Ag(100) + 3.0 O/nm² (adsorbed on the bare surface), reaction H2O(g) → O(surface) + H2(g), periodic surface cell, 1.33 nm² in area by r²SCAN+rVV10 (remark: this method missed its lab check) -> mean energy of reaction for building up this coverage from zero 1.45 eV
diffusion of a vacancy on the Rh sublattice along the Σ3 [1-10] symmetric tilt GB with a (112) boundary plane in CsCl-type RhAl by DFT (PBEsol) (remark: not checked against measurements) -> migration barrier in the easiest direction minus the bulk's, plus the segregation energy -0.69 eV
amorphous indium zinc oxide with an atomic In:Zn ratio of 1:2, O atom (bonded to 1 In and 3 Zn; 2.48 Å from the defect) at an O vacancy holding one H (charge -1; as H on metal; the missing O was bonded to 5 Zn; nearest metals Zn at 1.8 Å, Zn at 1.9 Å, Zn at 2.1 Å, Zn at 2.2 Å and Zn at 2.3 Å) by r2SCAN meta-GGA (remark: such values missed their lab check; a learned potential made the glass; it may ionize in a larger cell; metals trap two of the electrons, and in HSE06 such forms are almost never as stable as charge +1) -> oxygen-17 quadrupolar coupling C_Q 3.39 MHz, η (EFG) 0.85
the gas-phase silylation Ir(hfac)(CO)2 + Si2H6 → Ir(SiH3)(CO)2 + SiH3OC(CF3)(CHC(CF3)(O)), hfac: hexafluoroacetylacetonate by ωB97X-D3(BJ) -> entropy of the singlet transition state for step 2 of 2 relative to the separated reactants at 298 K and 1 bar -166.7 J/(mol K), zero-point energy contribution to the transition-state enthalpy relative to the separated reactants (singlet pathway, step 2 of 2) 4.6 kJ mol⁻¹
bare Al(111), ordered monolayer of the phosphonic acid C11H26NO3P (R-PO(OH)2 → RPO3H* + ½ H2, R = 11-aminoundecyl), 4.15 molecules per nm², 2 per cell by r²SCAN+rVV10 on rev-vdW-DF2 geometries (remark: not checked against measurements; a thicker slab binds a little more weakly) -> grafting energy per molecule from the vapour onto the ungrafted surface (favourable when negative) -3.45 eV
the gas-phase dissociative electron attachment e⁻ + ScPhCl2 → ScPhCl + Cl⁻ by r²SCAN-D4//ωB97X-D3(BJ) (remark: not checked against measurements) -> thermochemical threshold at 0 K 1.76 eV
4H-SiC, antisite C on the Si sublattice next to Mg incorporated on the Si sublattice, lowest-energy configuration for each charge state by r2SCAN meta-GGA (remark: the spin is unsure; not checked against measurements) -> Ω_rel at q = 0 2.6 Å³, strain derivative of the formation energy in charge state 0 under tensile biaxial strain in the (001) plane -100 meV/%, strain derivative of the defect formation energy for uniaxial stress along [100] (tensile strain positive), charge state 0, minimum over defect orientations -98 meV/%, highest slope of formation energy vs. tensile strain among defect orientations, uniaxial stress along [100], charge 0 76 meV/%
Co/Rh(110) (single adatom) by transition-state theory on RPBE with PBEsol's prefactor (remark: the same calculation in r2SCAN+rVV10 missed its lab check on barriers) -> hopping rate per path in the second easiest direction at 25 °C 3.6e-08 s⁻¹, hopping rate per path in the second easiest direction at 100 °C 0.00034 s⁻¹, hopping rate per path in the second easiest direction at 250 °C 12 s⁻¹, hopping rate per path in the second easiest direction at 400 °C 3800 s⁻¹
monoclinic HfO2, Ba incorporated on the Hf sublattice next to Ti incorporated on the Hf sublattice, charge -3, spin 1/2, about C1 symmetry, nucleus: Hf with 7 O at 2.01 to 2.26 Å, 3.84 Å from the atom with the most spin by DD-PBE0 on HSE06 geometries -> net spin within the atom's Voronoi cell 0.005 electrons
the reaction ZrCp2Cl2* + H* → ZrCpCl2* + CpH* on Si-terminated ZrSi2(021) (axes c < a < b) by harmonic transition-state theory on r²SCAN+rVV10//rev-vdW-DF2 (remark: the same calculation in rev-vdW-DF2 missed its lab check on barriers; the barrier may be far too high, as the path may not begin at the reactant's lowest pose; DFT didn't follow the whole path) -> log10(k_f/s⁻¹) at 200 °C, per site at unit coverages -3.7, log10(k_f/s⁻¹) at 300 °C, per site at unit coverages -0.7, log10(k_f/s⁻¹) at 400 °C, per site at unit coverages 1.4, 300 °C reverse rate constant per site at unit coverages, log10(k/s⁻¹) -7.9
hydroxylated α-Al2O3(0001), with 15.3 bridging OH per nm², gain peak (mostly the symmetric C-H stretch of CH2 bonded to two C) in the infrared difference spectrum (after less before, reacting groups only, field normal to the surface, 20 cm-1 line width) of the step O-H* + Ru(EtCp)2 → O-Ru(EtCp)* + EtCpH, 1.4 nm² cell by r²SCAN+rVV10 (remark: such values missed their lab check in r2SCAN+rVV10; the product may have lower forms) -> harmonic wavenumber 2978 cm^-1
an As dangling bond (backed by two Ga and one In) with added F near the interface of Al2O3 on In0.5Ga0.5As(110), 0.6 Å into the In0.5Ga0.5As from interface 1, the upper (110) face of In0.5Ga0.5As against Al2O3 by r2SCAN meta-GGA (remark: one site in one model; the defect moves or rebonds away from this site; the site was built around H, so may be tight; a lower structure may be missing; the passivant doesn't stay bonded at the defect; its depth differs with its charge; not checked against measurements) -> fluorine binding energy (positive when bound, relative to the free atom) for a charge-conserving reaction at q = -1 4.71 eV, energy released on binding a free F atom when E_F lies at the top of the In0.5Ga0.5As valence band 5.02 eV, F binding energy E_b (free-atom reference, positive if bound, E_F at In0.5Ga0.5As midgap) 5.11 eV, binding energy with respect to free atomic fluorine for a Fermi level at the In0.5Ga0.5As conduction-band edge (positive means favourable) 5.21 eV
bare β-Si3N4(10-10), surface Si atom (bonded to 3 N; 0.1 Å below the adsorbate-free surface's top heavy atom; one of 2 alike) beside reacted WF6 (split into F4W (on N) and 2 × F (on Si)), coverage 0.76 per nm² by r²SCAN ΔSCF on r²SCAN+rVV10 geometries (remark: its lab check passed, but had no case like this; other products may be lower) -> binding energy E_b of the silicon 2p3/2 level with respect to the vacuum level of the surface without adsorbates (calibrated to one measured line) 108.43 eV, ΔE_B(Si 2p3/2) relative to the substrate line 1.04 eV, ΔBE_initial(Si 2p3/2) vs. substrate peak 1.05 eV, relaxation contribution to the Si 2p3/2 chemical shift with respect to the substrate peak -0.01 eV
NH2NH adsorbed on Ru(0001) precovered with 1.3 cod per nm², 1.59 nm² cell, cod: 1,5-cyclooctadiene by r²SCAN+rVV10//rev-vdW-DF2 (remark: the same calculation in rev-vdW-DF2 missed its lab check on clean surfaces) -> formation energy referenced to gas-phase NH3 and H2 0.42 eV
tetragonal SrTiO3 (space group I4/mcm), Ir on Ti's site, charge +1, spin 1, about C1 symmetry, nucleus: O with 1 Ir at 1.89 Å, 1 Ti at 2.11 Å and 3 Sr at 2.68 to 2.79 Å, 1.89 Å from the atom with the most spin by PBEsol on HSE06 geometries (remark: some of the distortion may be the host's own) -> isotropic ¹⁷O hyperfine constant A_iso -3.42 MHz, anisotropic ¹⁷O hyperfine coupling constant b (A∥ = a + 2b) 10.0 MHz, quadrupolar coupling constant χ of oxygen-17 -3.57 MHz, net spin within the atom's Voronoi cell 0.266 electrons
amorphous oxide with a metal composition of In:Ga:Zn = 4:1:1, O atom (bonded to 3 In; to 3 In and 1 Ga without the defect; 2.73 Å from the defect) at an O vacancy holding one H (charge -1; as H on metal; the missing O was bonded to 1 In and 2 Ga; nearest metals Ga at 1.6 Å, In at 1.7 Å, Ga at 2.1 Å, In at 3.5 Å and In at 3.6 Å) by LAK on r²SCAN geometries (remark: such values missed their lab check; a learned potential made the glass; it may ionize in a larger cell; metals trap two of the electrons, and in HSE06 such forms are almost never as stable as charge +1) -> oxygen-17 quadrupolar coupling C_Q 2.54 MHz
low quartz (SiO2), Mg incorporated on the Si sublattice next to Li in an interstitial position, charge +1, spin 1, about C2 symmetry, nucleus: O with 2 Si at 1.59 to 1.64 Å, 2.52 Å from the atom with the most spin, mean of 2 alike by DD-PBE0 on HSE06 geometries (remark: the ground state is unsure) -> isotropic ¹⁷O hyperfine constant A_iso -1.48 MHz, anisotropic ¹⁷O hyperfine coupling constant b (A∥ = a + 2b) -3.65 MHz, quadrupolar coupling constant χ of oxygen-17 -5.30 MHz, net spin within the atom's Voronoi cell 0.035 electrons
reaction of aqueous HF with SiH(SiH3)2-H (a cluster model of silicon) that breaks the Si-H bond, explicit solvation by 2 further H2O, 1 mol dm⁻³ etchant, direct mechanism involving no adduct, as an alternative to the lowest route found by r²SCAN-D4/SMD//B3LYP-D4 (remark: this method missed its lab check) -> effective activation Gibbs energy at 25 °C (maximum rise above the lowest preceding minimum, reactants included) 107.0 kJ mol⁻¹
HCl attack on a Ge(OH)F2-OSiH3 cluster representing oxidized SiGe with Ge–O bond rupture in aqueous medium, reactants plus 3 explicit H2O, preformed etchant complex conc. 1 M, associative mechanism by ωB97M-V/SMD//B3LYP-D4 (remark: this method missed its lab check) -> electronic energy of the reactant complex relative to the isolated reactants -37.2 kJ mol⁻¹, electronic energy of the Ge–Cl bond-forming first transition state with respect to the separated reactants -34.6 kJ mol⁻¹, E_el(INT1, adduct) − E_el(separated reactants) -78.3 kJ mol⁻¹, ΔE(TS2) relative to separated reactants, Ge-O bond formation with H transfer -47.1 kJ mol⁻¹, electronic energy of the second reaction intermediate (adduct) measured from the reactants at infinite separation -89.2 kJ mol⁻¹, relative electronic energy of TS3 (transfer of 2 H, separated reactants = 0) -59.1 kJ mol⁻¹
Nb(CH3)3Cl2* → Nb(CH3)3Cl* + Cl* on I-precovered, Si-terminated NbSi2(10-12) (5.2 I/nm²), slab area 1.53 × 10⁻¹⁴ cm² per cell by r²SCAN+rVV10//rev-vdW-DF2 (remark: the same calculation in rev-vdW-DF2 missed its lab check on clean surfaces' barriers; the surface itself rearranges; the layer rearranges into a higher form than its reference, and a lower one may exist; it binds differently on the clean surface) -> ΔE_TS relative to the clean surface (gas-phase reference for both) 2.68 eV
Hf2Si2O5N2 with an amorphous structure, reaction Hf-O + HBr → Hf-Br + H-O of one molecule with one Hf-O bond, at one 2.02 Å bond picked for a low transition state, with the attacked Hf bonded to 3 O and 2 N, and the leaving O to 1 Si and 1 Hf at an angle of 104° to the bond by transition-state theory on r²SCAN+rVV10 (remark: not checked against measurements; a learned potential made the glass; the search is unsure in glasses with a metal; the attacked bond doesn't fully break; no tunnelling or back reaction) -> log10 of the first-order rate constant in s⁻¹ at 400 °C for a molecule adjacent to the bond 12.2, log10 of the number of reactions per bond per second at 400 °C when equilibrated with the gas at 1 bar 1.2, log10 of the first-order rate constant in s⁻¹ at 900 °C for a molecule adjacent to the bond 12.6, log10 of the number of reactions per bond per second at 900 °C when equilibrated with the gas at 1 bar 3.3
clean anatase-TiO2(101), reaction NH3 → NH2* + H* (dissociative adsorption), simulation box cross-sectional area: 1.16 nm2 by r²SCAN+rVV10 (remark: not checked against measurements) -> initial-state adsorption energy ΔE_ads (negative if energetically favourable) -1.29 eV, energy change on forming the product from the separated reactants -0.05 eV, reaction energy from separated reactants to product at the most stable site found -0.13 eV
pristine Pd(111), Si atom (in Cl3Si; bonded to 3 Cl, and to 3 Pd of the surface) of reacted SiHCl3 (split into Cl3Si (on Pd) and H (on Pd)), surface concentration Γ = 0.95 nm⁻² by PBEsol ΔSCF on r²SCAN+rVV10 geometries (remark: its lab check passed, but had no case like this; other products may be lower) -> BE(Si 2p3/2) relative to the Fermi edge with single-line experimental calibration 101.05 eV
a parallel bilayer of WSi2N4 in AbBcBbA BcCaCcB stacking, at +2% biaxial strain, sites lettered from the bottom, anions in capitals by rev-vdW-DF2 (remark: not checked against measurements) -> valence band edge referenced to the upper vacuum level -4.989 eV, conduction band edge E_c relative to the vacuum level on the upper side -3.577 eV